crystal & system & functional & new Ge-N bond length in the product [angstrom] & new H-Al bond length in the product [angstrom] \\
\hline
adsorbate-free AlN(10-10) & reaction GeH4(g) → GeH3* + H* (dissociative adsorption; GeH3 goes to the N atom and H to the Al atom) at two bonded surface atoms (bare Al and bare N), periodic surface cell, 1.23 nm² & r2SCAN+rVV10 & 1.85 & 1.61 \\